First-principles data

[PBEsol] monoclinic SnAl₄O₈ (C2/m), neutral vacancy on the Al sublattice (V_Al) (4-fold site), 39 atoms per supercell: net spin magnetisation per cell = 3 Bohr magnetons, maximum site-projected spin moment = 0.446 Bohr magnetons
[WC] rhombohedral CrAuS₂ (R-3m), neutral vacancy on the Cr sublattice (V_Cr), 32 atoms per supercell (remark: doubtful: the moment doesn't fit the electron count, so bands are partly filled on this k-mesh): net spin magnetisation per cell = 5.263 Bohr magnetons, maximum site-projected spin moment = 2.758 Bohr magnetons
[optB88-vdW] trigonal AlInPAs (P3m1), Fe-on-Al substitution (Fe_Al), sublattice concentration 1/9 (remark: doubtful: the moment doesn't fit the electron count, so bands are partly filled on this k-mesh): net spin magnetisation per cell = 4.448 Bohr magnetons, maximum site-projected spin moment = 3.225 Bohr magnetons
[revPBE] Bi₂Te₂Se, neutral Bi-on-Se antisite (Bi_Se) in a sheet, 35 atoms per supercell (remark: doubtful): net spin magnetisation per cell = 0.470 Bohr magnetons, maximum site-projected spin moment = 0.136 Bohr magnetons
[PBE] trigonal Al₃InN₄ (P3m1), neutral vacancy on the Al sublattice (V_Al) (site 2 of 3), 32 atoms per supercell (remark: doubtful: the moment doesn't fit the electron count, so bands are partly filled on this k-mesh): net spin magnetisation per cell = 2.75 Bohr magnetons, maximum site-projected spin moment = 0.234 Bohr magnetons
[r2SCAN] trigonal Cd₃Se₂Te (P3m1), Sb-on-Te substitution (Sb_Te), sublattice concentration 1/4 (remark: doubtful: the moment doesn't fit the electron count, so bands are partly filled on this k-mesh): net spin magnetisation per cell = 0.779 Bohr magnetons, maximum site-projected spin moment = 0.190 Bohr magnetons
[PBEsol] rutile MnF2 (P42/mnm), O substituting for F, 1 in 16 (remark: doubtful): net spin magnetisation per cell = 0.999 Bohr magnetons
[LDA] hexagonal BeNaSb (P6₃/mmc), neutral vacancy on the Sb sublattice (V_Sb), 24-atom simulation cell, -1.6% equibiaxial strain parallel to (0001) (remark: doubtful: the moment doesn't fit the electron count, so bands are partly filled on this k-mesh): net spin magnetisation per cell = 0.711 Bohr magnetons, maximum site-projected spin moment = 0.018 Bohr magnetons
[HSE06] rhombohedral Au₃K₃Sb₂ (R-3m), neutral vacancy on the Sb sublattice (V_Sb), 32 atoms per supercell (remark: doubtful): net spin magnetisation per cell = 1 Bohr magnetons
[PBE] SnGeC₂, neutral vacancy on the Ge sublattice (V_Ge) in a sheet, 32 atoms per supercell: net spin magnetisation per cell = 4 Bohr magnetons, maximum site-projected spin moment = 1.179 Bohr magnetons
[LDA] spinel Cr₂CdSe₄ (Fd-3m), neutral vacancy on the Cr sublattice (V_Cr), 28 atoms per supercell: net spin magnetisation per cell = 18.02 Bohr magnetons, maximum site-projected spin moment = 2.768 Bohr magnetons
[r2SCAN] monoclinic CsO₃Cl (P2₁/m), Se-on-Cl substitution (Se_Cl), 12.5% Se doping: net spin magnetisation per cell = 1 Bohr magnetons, maximum site-projected spin moment = 0.212 Bohr magnetons